First-principles data

LDA gives K2PbSnAs2 [P3m1] a lowest optical phonon at the zone centre (negative if imaginary) of 35.73 cm⁻¹.